crystal	theory	interface separation energy [J m-2]	shortest film–substrate distance [Å]	interfacial dipole energy [eV]
P-3m1 Pr2O2Se(0001) on Immm Sr2PdO3(001)	r2SCAN+rVV10	1.15	2.45	1.83